Computed values

PtSe (space group P42/m), neutral Se-on-Pt antisite (site 1 of 3), 32-atom cell
functional: LAK
calculated energy gap between occupied and unoccupied states: 0.000 eV

VCr2Fe6 (space group Immm)
functional: r2SCAN
remark: doubtful
cell volume per atom: 12.1 Å^3/atom

PuGa3 (space group P63/mmc), Zn substituting for Ga (Zn_Ga), site fraction 1/18
functional: PBEsol
remark: not the ground state
a: 6.130 Å
lattice parameter c: 4.551 Å
mean dopant-site bond length (CN = 12): 2.952 Å
lattice volume change on a per-atom basis: -0.107 %

orthorhombic copper germanate, Pt substituting for Ge (Pt_Ge), site fraction 1/8
functional: r2SCAN+rVV10
remark: not the ground state
substitutional energy: 6.75 eV

CrFe2AlB4 (space group Pmmm), Ge substituting for Al (Ge_Al), site fraction 1/4
functional: PET-OMat-S (machine-learned potential)
substitutional energy: 1.60 eV

InGeTe3 (space group P21/m)
functional: r2SCAN
a: 5.741 Å
b-axis lattice constant: 4.304 Å
lattice parameter c: 12.92 Å
ρ: 5.938 g/cm3
mean nearest-neighbour (NN) spacing: 2.789 Å
lattice angle β of the conventional cell: 92.41 deg

Fe8Co4SiGe3 (space group P-43m)
functional: r2SCAN
N(E) within ~0.4 eV of EF: 0.596 states/eV per atom
electron spin polarization in an energy window around EF: -34.25 %
maximum local spin moment: 2.901 μ_B
formation energy referenced to the F-43m phases of Fe2CoGe and Fe2CoSi: 2.808 meV atom⁻¹

BaNiGa3 (100) surface (space group I4mm), 6.6 Å thick
functional: r2SCAN
work function: 3.27 eV

SrMg3Cu8 (space group P3m1), Mn substituting for Mg (Mn_Mg) (next to 12 Cu and 4 Mg), site fraction 1/9
functional: r2SCAN+rVV10
N(E) within ~0.4 eV of EF: 0.352 states/eV per atom
electron spin polarization in an energy window around EF: -9.54 %
net magnetic moment of the simulation cell (spin only): 4.398 μ_B
maximum local spin moment: 4.305 μ_B

Zn2OS (space group I-42d)
functional: SevenNet-0 (machine-learned potential)
lowest Γ-point phonon frequency excluding acoustic modes (imaginary reported as negative): 95.33 cm⁻¹

Li2NbVSe4 (space group P-6m2), Na substituting for Li (Na_Li), site fraction 1/8
functional: HSE06
a: 3.446 Å
lattice parameter c: 13.65 Å
mean dopant-site bond length (CN = 6): 2.762 Å
lattice volume change on a per-atom basis: 1.959 %

trinickel silicide (space group Pm-3m), vanadium substituting for Ni, site fraction 1/24
functional: r2SCAN
a: 3.480 Å
mean dopant-site bond length (CN = 12): 2.490 Å
lattice volume change on a per-atom basis: 1.372 %

Sn2GeSe4 (space group C2/m)
functional: PBEsol
ρ: 5.862 g/cm3
mean nearest-neighbour (NN) spacing: 2.739 Å
a: 14.86 Å
b-axis lattice constant: 3.893 Å
lattice parameter c: 6.858 Å
lattice angle β of the conventional cell: 116.7 deg

NbV2W9 (space group Immm)
functional: r2SCAN
ρ: 16.41 g/cm3
mean nearest-neighbour (NN) spacing: 2.700 Å
a: 4.453 Å
b-axis lattice constant: 6.298 Å
lattice parameter c: 13.35 Å
average distance from V to its 8 nearest neighbors: 2.715 Å

Au3InSbBi (100) surface (space group P21/m), 14.8 Å thick
functional: r2SCAN
N(E) within ~0.2 eV of EF: 0.380 states/eV per atom

SrPdP (001) surface (space group P213), 6.4 Å thick
functional: HSE06
calculated band-gap energy: 0.00 eV

MnRh6Al5 (010) surface (space group Cmmm), 18.9 Å thick
functional: PBEsol
magnetization M: 0.36 μB/atom

CaTi2WO8 (space group C2/m)
functional: HSE06
a: 7.245 Å
b-axis lattice constant: 6.300 Å
lattice parameter c: 6.524 Å
ρ: 5.031 g/cm3
mean nearest-neighbour (NN) spacing: 1.886 Å
lattice angle β of the conventional cell: 97.07 deg

Cd2ZnSSe2 (space group P3m1), neutral missing Se atom (v_Se) (site 2 of 4), supercell size: 36 atoms
functional: HSE06
calculated maximum gap around the Fermi energy: 1.684 eV
calculated energy gap between occupied and unoccupied states: 1.684 eV

In6Ga2TeSe7 (space group Cm)
functional: HSE06+D3
calculated minimum direct band gap: 1.247 eV

La8P3NS3 (space group R-3m), Cl substituting for S (Cl_S), site fraction 1/6
functional: HSE06
N(E) within ~0.4 eV of EF: 0.519 states/eV per atom

Hf6PtSn (space group Pm-3), Cu substituting for Pt, 1 in 4
functional: r2SCAN
a: 5.473 Å
mean dopant-site bond length (CN = 12): 3.066 Å
lattice volume change on a per-atom basis: 0.067 %

HgZn5S3Se3 (space group Pm), Cl substituting for S (Cl_S) (next to 2 Hg and 2 Zn), site fraction 1/6
functional: vdW-DF2
calculated maximum gap around the Fermi energy: 0.372 eV
calculated energy gap between occupied and unoccupied states: 0.000 eV

TaCo3 (space group P63/mmc), Ni substituting for Co, 1 in 18
functional: HSE06
N(E) within ~0.4 eV of EF: 0.493 states/eV per atom